Computed values

- Al₇BN₈ (Cm), point defect Hf_{Al}, chemically ordered alloy, 4b site, 4 N neighbors, mean bond length 1.90 Å: DFT-HSE06 (remark: a lower state may be missing; this method missed its lab check) highest stable charge 1 e
- splitting of RhH(PF₃)₄* into co-products RhH(PF₃)₃* and PF₃* on the (111) face of rhodium: harmonic transition-state theory on optB88-vdW//rev-vdW-DF2 (remark: the same calculation in rev-vdW-DF2 missed its lab check on barriers; an adsorbed state has a lower form, perhaps behind a barrier; no saddle was found on the path) log10 of the forward rate constant in s⁻¹ (200 °C) 13.0, log10 of the forward rate constant in s⁻¹ (300 °C) 13.1, log10 of the forward rate constant in s⁻¹ (400 °C) 13.1
- atomic F adsorbed on hydroxylated wurtzite ZnO(10-10), with 3.0 terminal OH, 3.0 bridging OH and 3.0 H2O per nm², 0.75/nm² coverage: RPBE-D3//r²SCAN+rVV10 (remark: not checked against measurements; a self-trapped state could be lower; the gap nearly closes, so it's sensitive to the cell and method) adsorption energy (negative if bound) -1.92 eV, adsorption energy (against half a free F2 molecule) -0.94 eV
- SiO₂ in non-crystalline form, one CH4 molecule, at the bottleneck of one simulation cell, within a ring of 7 Si and 7 O, centered 2.02 Å from the nearest atom of the unperturbed glass, shortest contact H···O 1.96 Å: PBE0-D3(BJ) on r²SCAN+rVV10 geometries (remark: not checked against measurements; a learned potential made the glass) barrier to permeation (highest point of the easiest path through the glass, relative to the free gas) 1.49 eV, barrier to diffusion (highest point of the easiest path through the glass, relative to the lowest site) 1.77 eV
- STHs (O-O peroxide defect, q = +2) in a-In-Ga-O (In/Ga = 1/5), on atoms within a few Å of an O site at the top of the valence band, originally bonded to Ga at 1.77 Å, Ga at 1.79 Å, Fermi level at the conduction band minimum, against the perfect film: DFT-HSE06 (remark: a learned potential made the glass; not checked against measurements, and a related check on crystals missed; one site in one model) formation energy (charge +2) 4.38 eV
- gas-phase abstraction Ir(EtCp)(cod) + H → Ir(cyclo[CH2CH2CHCHCH2CHCHCH])(EtCp) + H2, cod: 1,5-cyclooctadiene: transition-state theory with Eckart tunneling on ωB97M-V//ωB97X-D3(BJ) (remark: not checked against measurements) log10 of the reaction probability per collision (100 °C, high-pressure limit) -4.4, log10 of the reaction probability per collision (200 °C, high-pressure limit) -4.0, log10 of the reaction probability per collision (300 °C, high-pressure limit) -3.7, log10 of the reaction probability per collision (400 °C, high-pressure limit) -3.5
- wurtzite-type AlN with scandium substituted on 50% of the cation sites, (0001) film, -1% biaxial strain, one Al₂₄Sc₂₄N₄₈ SQS: r²SCAN+rVV10 volume per cation site 23.93 Å³, c/a ratio 1.469, mean internal parameter u 0.4096, mean in-plane stress (positive if tensile) -1.4 GPa
- clean Ru(0001) surface, reaction Hf(NMe2)4 → Hf(NMe2)3* + NMe2* (Hf(NMe2)4 = tetrakis(dimethylamido)hafnium) at a full inhibitor layer of benzaldehyde (bound by benzaldehyde → C7H5O* + ½ H2; 2.5 per nm²), less one molecule per cell,, A = 1.57 nm², P = 10 Pa: transition-state theory on optB88-vdW//r²SCAN+rVV10 (remark: not checked against measurements; the inhibitors move aside, over an unknown barrier; with estimated vibrations) log10 of the net rate per site in s⁻¹, ignoring competing reactions (150 °C) -10.2, log10 of the net rate per site in s⁻¹, ignoring competing reactions (250 °C) -9.5, log10 of the net rate per site in s⁻¹, ignoring competing reactions (350 °C) -9.0
- Cl–Si(100)(2×1) with one Si–Cl bond per dimer atom, I atom (bonded to Si of the surface) of reacted HfI4 (split into ClHfI3 (with Cl from the slab, with no bond to the surface) and I (on Si)), adsorption density 0.85 nm⁻²: r²SCAN ΔSCF on r²SCAN+rVV10 geometries (remark: not checked against measurements; other products may be lower) core-level I 3d5/2 binding-energy shift (relative to I bonded to Hf in gaseous HfI4) -1.28 eV, initial-state part of the I 3d5/2 shift (relative to I bonded to Hf in gaseous HfI4) 0.27 eV, final-state (screening) part of the I 3d5/2 shift (relative to I bonded to Hf in gaseous HfI4) -1.55 eV
- adsorbed tin cluster of 2 atoms on clean distorted cubic TaN(100), most favorable adsorption geometry found, cluster unreacted with the surface: r²SCAN+rVV10 (remark: this method missed its lab check; the slab's magnetism may be an artefact; a soft, vacancy-free slab, unlike the real crystal) binding energy per atom against isolated adatoms (positive if bound) -0.03 eV, energy to detach one atom as an isolated adatom -0.06 eV, binding energy per atom against free atoms (positive if bound) 3.52 eV
- the transition state in the aqueous cleavage of the Ge-Si bond of GeH2(SiH3)-SiH3 (a cluster model of SiGe) by HF2⁻, 3 further explicit waters, etchant at 1 mol/L, direct path with no adduct; at this point: Ge-F forms, Ge-Si breaks and H transfer: B3LYP-D4/C-PCM Ge-Si distance (bond to the leaving group) 3.249 Å, magnitude of the imaginary frequency 197 cm-1, Ge-F distance (forming bond) 1.875 Å, angle between the forming bond and the bond to the leaving group 169 degrees
- Zr5CdPb3 (P63/mcm), r2SCAN structure: DFT-r2SCAN ballistic conductance per area (across the (0001) plane) 0.487 ×10¹⁵ S/m², ballistic conductance per area (across the (10-10) plane) 0.198 ×10¹⁵ S/m², ballistic conductance per area (across the (11-20) plane) 0.202 ×10¹⁵ S/m², ballistic conductance per area (across the (10-11) plane) 0.416 ×10¹⁵ S/m²
- decomposition of surface-bound AlH₃Cl to surface-bound AlH₃ and chlorine adatom on Cu(111): rev-vdW-DF2 Al-Cl distance in the transition state (breaking bond) 2.84 Å, magnitude of the transition state's imaginary frequency (rigid slab) 86 cm-1, net Bader charge on the adsorbate in the transition state -0.22 e, zero-point correction to the forward barrier -0.05 eV
- amorphous In-Ga-Zn oxide (In:Ga:Zn = 10:1:1), O atom (of a hydroxyl; neighbours In at 2.13 Å (which has 6 O), In at 2.25 Å (6 O), In at 2.34 Å (6 O); H at 1.008 Å; 1.01 Å from the defect) at interstitial H (charge +1; as a hydroxyl; nearest metals Zn at 2.2 Å, In at 2.6 Å, In at 2.7 Å, In at 2.8 Å and In at 2.9 Å), 1 eV broadening, energy scale calibrated to ZnO's measured peak: LAK with a full core hole on r²SCAN geometries (remark: such values missed their lab check; a learned potential made the glass) onset of the O K-edge absorption (where the cross-section reaches 0.25 Mb) 533.27 eV, centroid of the O K-edge absorption (over 528 to 548 eV) 539.64 eV, peak energy of the O K-edge absorption (1st of 2 peaks) 534.9 eV, peak energy of the O K-edge absorption (2nd of 2 peaks) 540.0 eV
- thermal ALD of NiSi on Ni/Si-terminated NiSi(111) from NiCp(NO), then SiH2I2, doses: 10 Pa for 2 s then 100 Pa for 10 s, with 5 s purges: a mean-field microkinetic model on rev-vdW-DF2 (worse than guessing on published processes) (remark: this model missed its lab check; the model has no sink for the precursor's carbon, so any that stays limits growth; some by-products' volatility is assumed; saturation is unsure, as dense layers rebuild the surface; no growth of NiSi, with solid SiO2 favoured; that may be false, as this functional puts deposition too far uphill; not yet steady) net Ni growth per cycle (300 °C) 0.026 atoms/nm², net Si growth per cycle (300 °C) 0.052 atoms/nm², net Ni growth per cycle (400 °C) 0.040 atoms/nm², net Si growth per cycle (400 °C) 0.079 atoms/nm²
- amorphous Al2O3 with 7.2 OH per nm², trichloro(propyl)silane adsorbed, 1.11 nm² cell, gas at 10 Pa: transition-state theory on rev-vdW-DF2//r²SCAN+rVV10 (remark: not checked against measurements; includes a surface proton's move; one patch of a glass that a learned potential made; the slab has a lower form) log10 of the equilibrium fractional coverage by the intact molecule, ignoring reactions (250 °C) -9.2
- dissociative electron attachment to gas-phase TiCl₃(OSiH₃) forming SiH₃O⁻ and TiCl₃: CCSD(T)//ωB97X-D3(BJ) (remark: not checked against measurements; some of this molecule's thresholds have a large triples correction) thermochemical threshold energy at 0 K 1.71 eV
- Si₂₂C₂₂O₃₃H₆₆ supercell representing low-k OSG (SiCOH) with one terminal methyl per Si, reaction Si-O + HF → Si-F + H-O of one molecule with one Si-O bond, for one reaction site picked to give a low-energy product, where O joining 2 Si at 135° is displaced from Si bonded to 3 O and 1 C, breaking a 1.63 Å bond: r²SCAN+rVV10 (remark: barely checked against measurements; the glass is a bond-switching model; probably about 0.2 eV too low, to judge by coupled cluster on molecules) transition-state energy (relative to the free gas and the empty glass) 0.65 eV, activation barrier (from the molecule's lowest state beside the bond) 0.92 eV
- Ab Bc-stacked BN bilayer at 0° twist, anion positions in capital letters, lowest atomic plane first: r²SCAN+rVV10 (remark: not checked against measurements) mean electrostatic potential at the upper layer's atoms minus the lower's 112.5 mV, electron transfer from the lower layer to the upper -3.00 ×10¹² cm⁻²
- the gas-phase dissociative ionization e⁻ + SiMe2(NiPr2) → SiMe2⁺ + NiPr2 + 2 e⁻: ωB97M-V//ωB97X-D3(BJ) (remark: not checked against measurements) thermochemical threshold energy at 0 K 10.41 eV
- 4H-SiC:In (P63mc, [In] = 3.0×10²¹ cm⁻³, 6.25% of C sites), neutral impurity under periodic boundary conditions, hexagonal-layer site surrounded by 4 Si, site-symmetry group 3m, cell held at the undoped r2SCAN lattice, without spin-orbit coupling: TASK on r²SCAN geometries (remark: not checked against measurements; another form is close in energy, and other methods may prefer it; one dopant per cell can't show mixed charge states) number of free carriers per dopant in the host's bands 0.00
- bare Pt(111), reaction MoO2Cl2 → MoO2Cl* + Cl* at a full inhibitor layer of ethanol (bound by EtOH → C2H5O* + ½ H2; 4.2 per nm²), less one molecule per cell,, 1.67 nm² cell: r²SCAN+rVV10 (remark: not checked against measurements; a lower path may exist; from a constrained structure, not a true saddle; the top may be a constrained point on the way into the layer) transition-state energy (relative to the separated reactants) -0.43 eV, shift of the transition-state energy by the inhibitor (inhibited less uninhibited surface, each at its best site) 1.16 eV
- gallium arsenide (F4̄3m), Ga-site Zn at the 30° As-core Shockley partial, Burgers vector 1/6⟨112⟩, line along ⟨110⟩, glide plane (111), core structure: glide set, with its core atoms paired along the line, one defect per 16.0 Å of line: dielectric-dependent r²SCAN hybrid on r²SCAN geometries (remark: the same calculation in r2SCAN missed its lab check in Si; includes the potential of a charged line, which depends on the cell) binding energy to the dislocation (positive if they attract, charge -1) 0.37 eV
- Ca₃Au₄ (R3̄), structure optimized with r2SCAN: DFT-PBEsol mean Fermi velocity 5.54 ×10⁵ m/s